(001) tetragonal B24CMg2 surface (space group No. 118), terminated by half a plane of B over 10 B, from the bulk band edges | r²SCAN | CBM depth below vacuum 3.23 eV
(001) triclinic CrHgO6Pb2 surface (space group No. 2), terminated by O over PbO, from the bulk band edges | HSE | CBM depth below vacuum 4.19 eV
HfSe3 (space group P21/m), (100) surface, ending in Se over Se and Hf, from the bulk band edges | r2SCAN+rVV10 | CBM depth below vacuum 4.72 eV
(001) orthorhombic La3NbO7 surface (space group No. 63), terminated by 2 O over LaNb, from the bulk band edges | r²SCAN | CBM depth below vacuum 2.74 eV
(110) monoclinic CsGaTe2 surface (space group No. 15), terminated by 2 Te over Ga, from the bulk band edges | r2SCAN+rVV10 | CBM depth below vacuum 2.86 eV
(01-11) trigonal ordered Ge0.125Si0.875O2 surface (space group No. 152), terminated by 4 O over Ge2Si10O16, from the bulk band edges | r²SCAN | CBM depth below vacuum 3.35 eV
K2ZnCl4 (space group Pna21), (010) surface, ending in K over 2 Cl, from the bulk band edges | HSE | CBM depth below vacuum 1.29 eV
(2-1-14) trigonal AlF6InV surface (space group No. 149), terminated by F over InAlVF4, from the bulk band edges | HSE | CBM depth below vacuum 2.12 eV
(01-12) rhombohedral Ba4O12Ru3Ti surface (space group No. 166), terminated by BaO over BaO2, from the bulk band edges | HSE | CBM depth below vacuum 2.24 eV
Na5VO5 (space group Pbcm), (111) surface, ending in half a plane of Na4O2 over 2 Na, from the bulk band edges | r²SCAN | CBM depth below vacuum 1.07 eV
(100) tetragonal Ba4O12TiZr3 surface (space group No. 123), terminated by Zr3TiO8 over Ba4O4, from the bulk band edges | r²SCAN | CBM depth below vacuum 3.80 eV
(10-3) monoclinic K2NdP2S7 surface (space group No. 14), terminated by half a plane of S over half a plane of K4S8, half a plane of S and P, from the bulk band edges | r2SCAN+rVV10 (remark: 4f levels left out) | CBM depth below vacuum 3.14 eV